Calculated properties

## α-gallium nitride, Al$_{\mathrm{Ga}}$–Li$_{\mathrm{Ga}}$ complex, charge -1, spin 1/2, about C1 symmetry, nucleus: N with 4 Ga at 1.95 to 1.96 Å, 2.99 Å from the atom with the most spin, the higher in isotropic coupling's size of 2 such
HSE06 hybrid DFT results
principal ¹⁴N hyperfine value (smallest in size): 1.79 MHz
principal ¹⁴N hyperfine value (middle in size): 1.82 MHz
principal ¹⁴N hyperfine value (largest in size): 9.11 MHz
core-polarization part of the isotropic ¹⁴N hyperfine coupling: -2.32 MHz

## initially pristine α-MoO$_{3}$(010) with HCl adsorbed at 3.1 nm⁻², reaction HCl(g) → HCl(surface, split or whole), surface area of 1.29 nm² per cell
r2SCAN+rVV10 results
remark: not checked against measurements; a rebuilt layer, which a real surface needn't reach; the slab may be too thin
mean reaction energy (from zero up to this coverage): -0.35 eV
mean reaction energy (from 1.5 per nm² up to this coverage): -0.47 eV

## wurtzite-type BeO with zinc substituted on 50% of the cation sites, zero pressure, single Be$_{24}$Zn$_{24}$O$_{48}$ SQS realization, uniform (no nucleation or domain walls) switching through the layered hexagonal structure
DFT-LDA results
remark: not checked against measurements
switching barrier: 262.2 meV per formula unit
energy of the reversed state relative to the start, with the dopants left in place: 6.9 meV per formula unit

## amorphous In-Zn oxide (In:Zn = 1:3), Zn atom (bonded to 5 O; 3.32 Å from the defect) at an O vacancy holding one H (charge -1; as H on metal; the missing O was bonded to 1 In and 3 Zn; nearest metals In at 1.7 Å, Zn at 1.9 Å, Zn at 2.0 Å, Zn at 2.2 Å and Zn at 3.1 Å)
HSE06 on r2SCAN geometries results
remark: such values missed their lab check; a learned potential made the glass; it may ionize in a larger cell; metals trap two of the electrons, and in HSE06 such forms are almost never as stable as charge +1
quadrupole coupling C_Q of ⁶⁷Zn: -12.4 MHz

## gaseous TiFCl, name: chlorofluorotitanium
binary-encounter-Bethe (BEB) theory on G0W0 levels//ωB97X-D3(BJ) results
remark: not checked against measurements
peak total electron-impact ionization cross section: 8.55 Å²
electron energy at the peak of the ionization cross section: 80 eV

## hexagonal lanthanum oxide, N$_{\mathrm{O}}$–H$_{\mathrm{i}}$ complex, charge +1, spin 1/2, on the O site with 6 La at a mean 2.73 Å, about C1 symmetry, nucleus: La with 6 O at 2.31 to 2.79 Å and 1 N at 2.80 Å, 2.8 Å from the atom with the most spin
HSE06 hybrid DFT results
remark: this charge is never the stable one; the isotropic part lacks core polarization
principal ¹³⁹La hyperfine value (smallest in size): -5.95 MHz
principal ¹³⁹La hyperfine value (middle in size): -6.61 MHz
principal ¹³⁹La hyperfine value (largest in size): 32.0 MHz

## surface reaction SiI$_{2}$CH$_{2}$CHCH$_{2}$_ads → SiICH$_{2}$CHCH$_{2}$_ads + I_ads on CoSi$_{2}$(110), Co/Si termination
optB88-vdW//rev-vdW-DF2 results
remark: not checked against measurements; the surface itself rearranges
reaction energy (each species adsorbed separately): -0.17 eV

## N(CH$_{3}$)$_{3}$ loss from AlH(N(CH$_{3}$)$_{3}$)* to give AlH* + N(CH$_{3}$)$_{3}$* on NiAl(100) (Al-terminated)
r2SCAN+rVV10//rev-vdW-DF2 results
remark: the same calculation in rev-vdW-DF2 missed its lab check; only an estimate, as no saddle converged
activation barrier from the adsorbed reactant: 1.07 eV

## Si diffusion along the Σ3(112)[1$\bar{1}$0] symmetric tilt GB in fcc Al
r2SCAN meta-GGA results
remark: this method missed its lab check
migration barrier of the pair of substitutional Si and a vacancy on Al sites (along [1-10]): 0.57 eV
migration barrier of the pair of substitutional Si and a vacancy on Al sites (along [11-1]): 0.67 eV
migration barrier of the Si interstitial or interstitialcy (along [1-10]): 0.48 eV
migration barrier of the Si interstitial or interstitialcy (along [11-1]): 0.97 eV

## first intermediate in the aqueous cleavage of the Si-N bond of Si(CH3)2(NH2)-NHSiH3 (a cluster model of SiCN) by two HF, 3 further explicit waters, etchant at 1 mol/L, its parts already together, associative path; at this point: adduct
B3LYP-D4/C-PCM results
Si-N distance (bond to the leaving group): 1.770 Å
Si-F distance (new bond): 1.787 Å
angle between the new bond and the bond to the leaving group: 88 degrees

## Se-for-anion substituted P42/nmc ZrO$_{2}$, 3.12% of the anion sites, Zr$_{32}$O$_{62}$Se$_{2}$ periodic cell, no epitaxial constraint, relaxed lattice
r2SCAN meta-GGA results
remark: not checked against measurements; the tetragonal cell is distorted, and is tetragonal only on average
shortest edge of the pseudocubic cell: 5.154 Å
middle edge of the pseudocubic cell: 5.167 Å
longest edge of the pseudocubic cell: 5.331 Å

## F-adsorbed Ir(100) (θ = 6.8 F/nm², initially adsorbate-free surface), removal of one surface atom as Ir(g), surface area of 1.18 nm² per cell
r2SCAN+rVV10 results
remark: not checked against measurements; an upper bound
removal energy (at the easiest site found, with any ligands taken from the surface): 8.00 eV

## elementary step Mo(N(CH$_{3}$)$_{2}$)4* → Mo(CH$_{3}$NCH$_{2}$)(N(CH$_{3}$)$_{2}$)3* + H* on the Si-covered Mo(321) surface (5.4 Si atoms nm⁻²), in-plane cell area 1.67 nm²
r2SCAN+rVV10//rev-vdW-DF2 results
remark: the same calculation in rev-vdW-DF2 missed its lab check on clean surfaces' barriers
activation barrier from the adsorbed reactant: 0.65 eV
energy of the transition state relative to the gas-phase reactant: -0.79 eV

## α-cristobalite SiO$_{2}$(101) surface with 2.4 OSi(CH3)3 and 2.4 OH groups per nm², Cl atom (bonded to Sn; Cl-Sn 2.34 Å) of intact adsorbed SnCl4, surface coverage 0.61 nm⁻²
PBEsol ΔSCF on r2SCAN+rVV10 geometries results
remark: its lab check passed, but had no case like this; one of several forms of this termination
core-level Cl 2p3/2 binding energy (from the vacuum level of the adsorbate-free surface, calibrated to one measured line): 204.04 eV

## bond-breaking step CH$_{3}$CH$_{2}$OH* → CH$_{3}$CH$_{2}$O* + hydrogen adatom on ruthenium (0001) with a preadsorbed CO density of 9.8 nm⁻², in-plane cell area 1.02 nm²
optB88-vdW//rev-vdW-DF2 results
remark: not checked against measurements
reaction energy (each species adsorbed separately): -0.30 eV

## monoclinic HfO2 (P21/c), C on O's site next to Y on Hf's site, in its lowest form at each charge
HSE06 hybrid DFT results
remark: not checked against measurements
relaxation volume (charge 0): 9.1 Å³

## bare (111)-oriented platinum surface, Si atom (in C5H16NSi2; bonded to N and 2 C, and to Pt of the surface) of reacted SiMe3(NHSiMe3) (split into C5H16NSi2 (on Pt) and CH3 (on Pt)), surface coverage 0.94 nm⁻²
r2SCAN+rVV10 results
remark: other products may be lower
bond length Si-N: 1.83 Å
bond length Si-C: 1.88 Å
bond length Si-Pt (to the surface): 2.30 Å
height above the adsorbate-free surface's top heavy atom: 2.3 Å

## Sn on W's site beside an adatom of H in free-standing monolayer 2H-WS2
r2SCAN+rVV10 with spin–orbit coupling results
remark: the same atoms are lower as another defect; such values missed their lab check
transition level above valence band (+1/0): -0.01 eV
transition level below conduction band (+1/0): 1.72 eV
transition level relative to the vacuum level (+1/0): -5.73 eV
transition level above valence band (0/-1): 0.83 eV
transition level below conduction band (0/-1): 0.88 eV
transition level relative to the vacuum level (0/-1): -4.89 eV

## the reaction SiCl4* → SiCl3* + Cl* on Si-terminated tetragonal MoSi2(112) precovered with 8.1 Cl per nm², 1.24 nm² cell
harmonic transition-state theory on r2SCAN+rVV10//rev-vdW-DF2 results
remark: the same calculation in rev-vdW-DF2 missed its lab check on clean surfaces' barriers; the surface itself rearranges; the layer has a lower arrangement that the search missed; the saddle has no imaginary mode on a rigid slab; the layer rearranges into a higher form than its reference, and a lower one may exist; may include a further rebuilding of the surface; the saddle is mainly another motion than the bond's breaking; may be too fast, as any rise to the separated fragments isn't counted
log10 of the forward rate constant in s⁻¹ (200 °C): -17.1
log10 of the forward rate constant in s⁻¹ (300 °C): -12.0
log10 of the forward rate constant in s⁻¹ (400 °C): -8.4

## amorphous InGaZnO_x (In/Ga/Zn molar ratio 1/3/2), O atom (bonded to 1 In and 2 Ga; 3.51 Å from the defect) at interstitial H (charge +1; as a hydroxyl; nearest metals Zn at 2.3 Å, In at 2.6 Å, Ga at 2.8 Å, Zn at 2.9 Å and Ga at 2.9 Å)
HSE06 on r2SCAN geometries results
remark: such values missed their lab check; a learned potential made the glass; includes a lasting rearrangement of the glass
quadrupole coupling C_Q of ¹⁷O: 5.14 MHz

## β-Ga2O3 (C2/m) with B on 1.67% of the Ga sites (6.3×10²⁰ cm⁻³), periodic array of neutral dopants, site beside 4 O, at the undoped r2SCAN lattice, site symmetry m, no spin-orbit coupling
r2SCAN meta-GGA results
remark: the same calculation in HSE06 missed its lab check; another form is close in energy, and other methods may prefer it; other states lie between the host-like edges
theoretical change in the band gap on doping (between the host-like band edges): 0.021 eV

## freestanding (210)-oriented antipolar Pbca ZrO$_{2}$ thin film with a thickness of 8 cation layers, 6 adsorbed H$_{2}$O per face per 74 Å² surface unit cell, indices based on a 10.1 × 5.3 × 5.1 Å unit cell
r2SCAN+rVV10 results
remark: not checked against measurements
energy relative to the bulk monoclinic (P21/c) phase and free H2O at 0 K: -61.7 meV per cation
energy of the crystal that it was cut from relative to the bulk monoclinic (P21/c) phase: 21.0 meV per cation

## bimolecular gas-phase exchange Nb(C$_{2}$H$_{5}$)F$_{4}$ + Zn(C$_{2}$H$_{5}$)$_{2}$ → Nb(C$_{2}$H$_{5}$)$_{2}$F$_{3}$ + Zn(C$_{2}$H$_{5}$)F
ωB97X-D3(BJ) results
Zn-F distance (new bond in the second product): 1.76 Å
Zn-F Mayer bond order (new bond in the second product): 0.79
Hirshfeld charge on the Zn in the second product: 0.56 e

## 6L MoS$_{2}$ with AbA-BcB-CaC-AbA-CaC-BcB stacking, anion positions in capital letters, lowest atomic plane first
r2SCAN+rVV10 results
spacing between the facing atomic planes of layers 1 and 2 (from the bottom): 3.104 Å
spacing between the facing atomic planes of layers 2 and 3 (from the bottom): 3.094 Å
spacing between the facing atomic planes of layers 3 and 4 (from the bottom): 3.093 Å
spacing between the facing atomic planes of layers 4 and 5 (from the bottom): 3.095 Å
spacing between the facing atomic planes of layers 5 and 6 (from the bottom): 3.105 Å

## interstitial O atom in the vicinity of the a-HfO$_{2}$/a-InGaZnO$_{4}$ interface, 3.2 Å into the amorphous HfO2 from interface 2, bonded to 1 Hf + 1 O at charge +2, bonded to 1 Ga + 2 In + 1 Zn at charge -2, Fermi level at the VBM of amorphous InGaZnO4, against O2 molecules
r2SCAN meta-GGA results
remark: one site in one model; its depth differs with its charge; not checked against measurements
formation energy (charge +1): 0.80 eV

## amorphous In-Zn-O with In:Zn = 1:2, O atom (neighbours Zn at 1.95 Å (which has 5 O), Zn at 1.97 Å (4 O), Zn at 2.00 Å (5 O), In at 2.14 Å (6 O); 3.02 Å from the defect) at an O vacancy with one H 2.7 Å away (charge 0; as H on metal; the missing O was bonded to 1 In and 3 Zn; the metals nearest to the vacant site are Zn at 1.8 Å, Zn at 1.9 Å, Zn at 1.9 Å, In at 2.6 Å and In at 2.9 Å)
r2SCAN meta-GGA results
remark: a learned potential made the glass; it may ionize in a larger cell; this form is never the stable one in HSE06
net s spin on the atom (in its PAW sphere): 0.004 electrons
net p spin on the atom (in its PAW sphere): 0.034 electrons

## one excess Fe atom in hydrogenated a-SiN at 20 at.% H, charge +3 e, most stable site in each amorphous cell, cell-averaged
r2SCAN meta-GGA results
remark: this method missed its lab check; the glass is a bond-switching model; the guest binds to a flaw of the glass in some cells
distance from Fe to its nearest atom: 1.91 Å

## Mg$_{3}$CdTe$_{4}$ (P$\bar{4}$3m), Na$_{\mathrm{Cd}}$, atomically ordered alloy
HSE06 hybrid DFT results
distance from the Na atom to its nearest neighbour, Te (charge +1): 2.84 Å
displacement of the Na atom from the lattice site (charge +1): 0.76 Å
distance from the Na atom to its nearest neighbour, Te (charge 0): 2.94 Å
displacement of the Na atom from the lattice site (charge 0): 0.01 Å

## clean (100)-oriented copper surface, recoil ejection of Cu from the surface, outermost Cu, 8-fold Cu-Cu bonded to the surface, knocked at 50° to the outward normal with a random open azimuth, 8.799 eV recoil, single trajectory, 1.01 nm² slab cell, 0 K
r2SCAN molecular dynamics results
remark: may be off, as the trajectory didn't conserve energy well
gain in potential energy (at 128.06 fs): 4.37 eV
gain in potential energy (at 164.03 fs): 4.78 eV

## Al(CH3CH(CH2)CH3)(CH3O) adsorbed on Al-terminated D023-ZrAl3(110)
rev-vdW-DF2 results
C-O bond length within the adsorbate: 1.44 Å

## free sheet of graphene, one impact of a neutral 25 eV Ar atom, incident along the normal, on a line that passes 0.76 Å from C at the top and 0.86 Å from C at the top, slab at 0 K
r2SCAN molecular dynamics results
remark: one trajectory, not a mean
kinetic energy of the atoms that stay (at the run's end, after 172 fs): 6.32 eV
gain in potential energy (at the run's end, after 172 fs): 14.92 eV
energy carried off by the damping that stands for the surrounding solid (at the run's end, after 172 fs): 2.55 eV

## non-crystalline Ga$_{2}$O$_{3}$, Ga atom (bonded to 4 O; to 5 O without the defect; 2.78 Å from the defect) at interstitial H (charge -1; as a hydroxyl; nearest metals Ga at 2.4 Å, Ga at 2.6 Å, Ga at 2.6 Å, Ga at 2.7 Å and Ga at 2.8 Å)
LAK on r2SCAN geometries results
remark: such values missed their lab check; a learned potential made the glass; metals trap two of the electrons; includes a lasting rearrangement of the glass
quadrupole coupling C_Q of ⁷¹Ga: 8.1 MHz